Calculated properties

Compound & Case & Method & ¹³C Fermi contact term a [MHz] & Axial component b of the carbon-13 hyperfine tensor (A∥ = a + 2b) [MHz] & N↑ − N↓ in the atom's Voronoi cell [electrons] \\
\hline
4H-SiC & vacancy–gallium complex (Va_{C}–Ga_{Si}), 4H polytype, charge 0, spin 1/2, on the hexagonal site of Si and the quasi-cubic site of C, about Cs symmetry, nucleus: C with 4 Si at 1.87 to 1.89 Å, 1.87 Å from the atom with the most spin, mean of 2 alike & DD-PBE0 on HSE06 geometries & 25.9 & 3.46 & 0.040 \\
diamond (C) & magnesium–beryllium complex (Mg_{C}–Be_{C}), charge +1, spin 1/2, about Cs symmetry, nucleus: C with 4 C at 1.48 to 1.55 Å, 1.48 Å from the atom with the most spin, mean of 2 alike & DD-PBE0 on HSE06 geometries & -13.1 & 1.52 & 0.001 \\